DFT results

As substituting for Hf in m-hafnia (charge 0, spin 1/2, about C1 symmetry, nucleus: O with 1 As at 1.80 Å and 2 Hf at 2.16 to 2.21 Å, 1.8 Å from the atom with the most spin) was studied in r2SCAN on HSE06 geometries (remark: this charge is never the stable one), where its ¹⁷O quadrupolar coupling constant CQ equals -6.97 MHz and its site spin magnetisation (Voronoi-cell integration) equals 0.093 electrons.
C substituting for Si neighboring N substituting for O in alpha-quartz silica in P3_221 (charge 0, spin 1/2, about C1 symmetry, nucleus: O with 1 C at 1.39 Å and 1 Si at 1.64 Å, 2.29 Å from the atom with the most spin) was studied in r2SCAN on HSE06 geometries, where its ¹⁷O quadrupolar coupling constant CQ equals -10.1 MHz and its site spin magnetisation (Voronoi-cell integration) equals 0.037 electrons.
Within PBEsol on HSE06 geometries, Si on Ga's site next to a vacancy of Ga in InGaZnO4 in P2/m (Ga and Zn ordered in rows, charge -1, spin 1/2, about C1 symmetry, nucleus: O with 2 Ga at 1.89 to 2.20 Å and 2 Zn at 1.98 to 1.99 Å, 2.55 Å from the atom with the most spin) (remark: this charge is never the stable one; the sign means little, as η is near 1) is found to have a ¹⁷O quadrupolar coupling constant CQ of 3.33 MHz.
Within PBEsol on HSE06 geometries, the O vacancy neighboring H at an interstitial site in monoclinic zirconium dioxide (charge -2, spin 1/2, on the O site with 4 Zr at a mean 2.21 Å, about C1 symmetry, nucleus: O with 4 Zr at 2.10 to 2.31 Å and 1 H at 2.27 Å, 4.05 Å from the atom with the most spin) (remark: the sign means little, as η is near 1) is found to have a ¹⁷O quadrupolar coupling constant CQ of -0.83 MHz.
Within r2SCAN on HSE06 geometries, the Si vacancy in hafnium silicate in I4_1/amd (charge -3, spin 1/2, about Cs symmetry, nucleus: O with 2 Hf at 2.05 to 2.13 Å and 1 O at 2.22 Å, with the most spin) (remark: this charge is never the stable one) is found to have a ¹⁷O quadrupolar coupling constant CQ of -13.8 MHz and a site spin magnetisation (Voronoi-cell integration) of 0.832 electrons.
The O vacancy in α-aluminum oxide (charge -1, spin 1/2, about C1 symmetry, nucleus: O with 3 Al at 1.78 to 1.87 Å, 4.47 Å from the atom with the most spin) was studied in r2SCAN on HSE06 geometries (remark: this charge is never the stable one), where its ¹⁷O quadrupolar coupling constant CQ equals 2.38 MHz and its site spin magnetisation (Voronoi-cell integration) equals 0.057 electrons.
Mg substituting for Sn in rutile tin dioxide (charge 0, spin 1, about C2v symmetry, nucleus: O with 2 Sn at 2.03 Å and 1 Mg at 2.07 Å, 2.89 Å from the atom with the most spin, mean of 2 alike) was studied in r2SCAN on HSE06 geometries, where its ¹⁷O quadrupolar coupling constant CQ equals 4.83 MHz and its site spin magnetisation (Voronoi-cell integration) equals 0.073 electrons.
Within r2SCAN on HSE06 geometries, Mg substituting for Ga neighboring the O vacancy in monoclinic gallium(III) oxide (charge 0, spin 1/2, on the O site with 3 Ga at a mean 1.91 Å and the Ga site with 6 O at a mean 2.00 Å, about C1 symmetry, nucleus: O with 3 Ga at 1.88 to 2.04 Å and 1 Mg at 2.11 Å, 4.26 Å from the atom with the most spin) (remark: this charge is never the stable one) is found to have a ¹⁷O quadrupolar coupling constant CQ of -3.61 MHz and a site spin magnetisation (Voronoi-cell integration) of 0.013 electrons.